Computed values

α-quartz SiO<sub>2</sub>(10-10) with 7.6 vicinal SiOH/nm², band of the Si-O stretch of OH bonded to Si (mixed with the motion of the slab's own bonds; the highest in wavenumber of 3 such; one mode per cell) at the reacting site after the step O-H* + HfCl4 → O-HfCl3* + HCl, 1.3 nm² cell by GGA-PBEsol (remark: the product may have lower forms) → average length of the stretching bonds 1.609 Å
InGaZnO<sub>4</sub> (amorphous, surface OH: 6.9 nm⁻²), band of the Si-H stretch of SiH2 bonded to two O (the lower in wavenumber of 2 such; one mode per cell) at the reacting site after the step O-H* + O-SiH3* → (O)2SiH2* + H2 (earlier: SiH3(NiPr2) binds at O-H and loses NiPr2 as HNiPr2), 1.2 nm² cell by r2SCAN+rVV10 (remark: one small patch, and a learned potential made the glass; the product may have lower forms) → average length of the stretching bonds 1.499 Å, longitudinal Cartesian force constant between the bonded atoms 14.5 eV/Å²
hydroxylated m-HfO<sub>2</sub>(-111) with 2.3 terminal and 2.3 bridging OH groups per nm², band of the antisymmetric Hf-O stretch of O bonded to four Hf (one mode per cell) at the reacting site before the step (O)2HfCl2* + H2O → (O)2HfCl(OH)* + HCl (earlier: HfCl4 binds at O-H and loses Cl as HCl, then the grafted group loses Cl as HCl to another O-H), 1.3 nm² cell by GGA-PBEsol → average length of the stretching bonds 2.103 Å
bare p(2x2) Ge(100) slab with buckled Ge–Ge dimers, band of the Ge-O stretch of O bonded to Ge and Mo (one mode per cell) at the reacting site after the step MoO2Cl2 → MoO2Cl* + Cl*, 1.3 nm² cell by rev-vdW-DF2 (remark: the product may have lower forms) → average length of the stretching bonds 1.927 Å